Hf [P6₃/mmc, No. 194], γ-line for a rigid shift of 1/3[-12-10] on the (10-10) plane, ε∥ = +2% (biaxial, in-plane, tension positive); RPBE on r2SCAN geometries (remark: not checked against measurements); γus (normal and lateral relaxation) 430 mJ/m²
a-InGaZnO (In:Ga:Zn = 2:1:2), In atom (bonded to 5 O; 3.59 Å from the defect) at an O vacancy holding one H (charge +1; as H on metal; the missing O was bonded to 1 In, 1 Ga and 1 Zn; nearest metals Ga at 1.8 Å, Zn at 1.9 Å, In at 2.2 Å, In at 3.5 Å and Ga at 3.5 Å); DFT-r2SCAN (remark: not checked against measurements; a learned potential made the glass; without the cell's charged background, about 0.2 eV higher per unit of positive charge; with the core hole its sign may differ); initial-state In 1s core-level binding energy shift relative to the In average in the defect-free film 0.43 eV; change in the atom's initial-state In 1s binding energy on introducing the defect 0.00 eV
bare Cu(111), reaction MoCl5 → MoCl4* + Cl* at a full inhibitor layer of acetic acid (bound by AcOH → C2H3O2* + ½ H2; 6.7 per nm²), less one molecule per cell,, 1.48 nm² cell, gas at 10 Pa; transition-state theory on optB88-vdW//r2SCAN+rVV10 (remark: not checked against measurements; from a constrained structure, not a true saddle; the adsorbed precursor is ionized, so this holds only at about one per cell; the inhibitors move aside, over an unknown barrier; the top may be a constrained point on the way into the layer; with estimated vibrations); activation energy of the reaction from the adsorbed state, from the local Arrhenius slope at 400 °C 0.26 eV; log10(k/s⁻¹) from the adsorbed state at 400 °C 11.2; log10(forward TOF / s⁻¹) at 400 °C, without the back reaction 4.1
B–O bond breaking by H₂F₃⁻(aq) in the B(OH)₂-OSi(OH)₃ cluster model of borosilicate glass, associative pathway, 3 additional explicit waters, etchant concentration 1 mol/L; ωB97M-V/C-PCM//B3LYP-D4 (remark: this method missed its lab check; in ωB97M-V/SMD it lies below a neighboring minimum, so is no barrier from that side); free energy of the hydrogen-transfer transition state TS2 with respect to the isolated reactants at 25 °C 30.2 kJ mol⁻¹
rock salt MgO, F in an interstitial position (Fᵢ), defect charge -1, carrier-phonon scattering not included; r2SCAN + T-matrix and Boltzmann transport (remark: this method missed its lab check on dopants that give free carriers; the defect's scattering is probably a little low; may not be converged in the phonon mesh); lattice contribution to the thermal conductivity at 300 K with 1 × 10¹⁷ defects per cm³ 53.7 W/(m·K); κ_lat(300 K) at a defect concentration of 1×10¹⁸ cm⁻³ 53.2 W/(m·K); phononic thermal conductivity at 300 K with 1 × 10¹⁹ defects per cubic centimetre 49.7 W/(m·K); phonon thermal conductivity at 300 K and a defect density of 1 × 10²⁰ cm⁻³ 35.4 W/(m·K); κ_lat(300 K) at a defect concentration of 1×10²¹ cm⁻³ 15.3 W/(m·K)
gaseous AsO2(OH)⁺, doublet, cation of: hydroxodioxoarsenic; ωB97X-D3(BJ); Hirshfeld atomic charge of As 0.97 e; lowest Hirshfeld charge on a terminal O atom bonded to the central As -0.18 e; maximum Hirshfeld charge among terminal O ligands on the As center 0.06 e; q_Hirshfeld(OH) 0.14 e; unpaired spin population on arsenic from Hirshfeld analysis 0.04; lowest Hirshfeld atomic spin population of any monatomic O ligand on the central As 0.02
aqueous cleavage of the Si-O bond of SiH2(OH)-OSiH3 (a cluster model of hydrogen silsesquioxane) by water (helped by H3PO4), associative pathway, 3 additional explicit waters, etchant concentration 1 mol/L; ωB97M-V/C-PCM//B3LYP-D4 (remark: this method missed its lab check); largest free energy barrier at 25 °C measured from the reactants or any preceding minimum 82.2 kJ mol⁻¹; lg(k/s⁻¹) per bond from Eyring theory at 25 °C and c(etchant) = 1 mol/L -1.6
Ar–Hg pair (neutral atoms, isolated), sign convention: + for a positive Hg end, state: lowest found; scalar-relativistic r2SCAN; dipole at 3.5 Å internuclear separation -0.21 D